| Formula | Space group | System | Theory | Remark | Electron band mass [m_0] | observed |
|---|---|---|---|---|---|---|
| ordered Ge$_{0.5}$Si$_{0.5}$O$_2$ | Pmn2$_1$ | applied [001]–[100] shear of +1.5% | PBE+D3 | - | 0.36 | - |
| ordered Mg$_{0.5}$Zn$_{0.5}$SiN$_2$ | Pc | (001) biaxial strain, ε$_∥$ = +2%, ε$_⊥$ = 0 | DFT (PBE) | - | 0.32 | - |
| GeBi$_3$SbS$_7$ | P3m1 | - | r2SCAN+rVV10 | - | 0.25 | - |
| Y2Sc5GaN8 | C222 | - | SCAN | - | 0.28 | - |
| Be$_3$MgS$_2$Te$_2$ | R3m | - | DFT (PBE) | doubtful | 0.42 | - |
| YSc2GaN4 | Cm | on the lattice of YSc2InN4 | DFT (PBE) | doubtful | 0.36 | - |
| half-Heusler TaFeSb | - | - | DFT (PBEsol) | - | 0.34 | - |
| Si2As3PO14 | P1 | -2% biaxial strain in the (001) plane | DFT (PBEsol) | - | 0.51 | - |
| Al$_3$P$_2$As | I$\bar{4}$m2 | - | DFT (PBE) | doubtful | 0.34 | - |
| Li$_2$GeS$_3$ | Cc | - | DFT-LDA | - | 0.99 | - |
| AlLuO$_3$ | P3m1 | - | DFT-LDA | - | 0.36 | - |
| Li$_3$PS$_4$ | I$\bar{4}$2m | +1% uniaxial strain parallel to [110] | DFT (PBEsol) | doubtful | 1.19 | - |
| ScGe2SbSe5 | P3m1 | - | r2SCAN meta-GGA | doubtful | 0.29 | - |
| CsKTeCl$_6$ | F$\bar{4}$3m | under uniaxial strain of +2% in the [110] direction, other dimensions fixed | DFT (PBE) | doubtful | 0.70 | - |
| Ge$_2$SbGaS$_5$ | P3m1 | - | rev-vdW-DF2 | doubtful: the gap is so narrow that the bands may be inverted | 0.27 | - |
| SiSe2 | C2 | -1% biaxial strain in the (001) plane | DFT (PBEsol) | doubtful | 0.53 | - |
| SiO$_2$ | P6$_2$22 | (0001)-plane biaxial strain: +2% | optB88-vdW | - | 0.52 | SiO2 (amorphous): electron mass = 0.5 m_e (film, tunnelling effective mass, thermally grown thin oxide, Fowler-Nordheim tunnelling) |
| In3Al2GaP3As3 | Cm | -3% uniaxial strain along [001], other dimensions held | GLLB-SC | doubtful | 0.13 | - |
| Ti$_4$PdPt$_3$Sn$_4$ | P$\bar{4}$3m | fixed Ti$_4$PdPt$_3$Ge$_4$ cell | DFT (PBEsol) | - | 1.19 | - |
| ordered Ga$_{0.5}$Al$_{0.5}$As | P3m1 | at 1.5 GPa | PBE+D4 | - | 0.06 | - |
| ordered ZrSe$_{1.5}$S$_{0.5}$ | - | sheet, biaxial strain ε$_∥$ = +1.5% | DFT (PBEsol) | - | 0.39 | - |
| sillimanite (Al$_2$SiO$_5$) | Pnma | - | DFT-LDA | - | 0.41 | - |
| ordered ZrCoAs$_{0.5}$Sb$_{0.5}$ | R3m | - | DFT (PBE) | - | 2.02 | - |
| SrSc2HfO6 | R32 | - | DFT (PBEsol) | - | 0.51 | - |